Computed values

Q: What does hybrid DFT (HSE06) give for B on Ga's site next to Ca on Ga's site in wurtzite GaN in P63mc (charge 0, spin 1/2, about Cs symmetry, nucleus: Ga with 4 N at 1.93 to 1.96 Å, 1.96 Å from the atom with the most spin) (remark: the isotropic part lacks core polarization)?
A: The gallium-69 hyperfine parameter along the principal axis of weakest coupling is -88.2 MHz, the gallium-69 hyperfine parameter along the principal axis of second-strongest coupling is -95.2 MHz and the gallium-69 hyperfine parameter along the principal axis of strongest coupling is -99.3 MHz.

Task: estimate the hybrid DFT (HSE06) result for gallium-site manganese in zinc-blende AsGa (charge 0, spin 2, about C3v symmetry, nucleus: Ga with 4 As at 2.45 to 2.46 Å, 4.0 Å from the atom with the most spin, mean of 3 alike) (remark: the isotropic part lacks core polarization).
Answer: gallium-69 hyperfine parameter along the principal axis of weakest coupling 16.4 MHz, gallium-69 hyperfine parameter along the principal axis of second-strongest coupling 17.2 MHz and gallium-69 hyperfine parameter along the principal axis of strongest coupling 17.4 MHz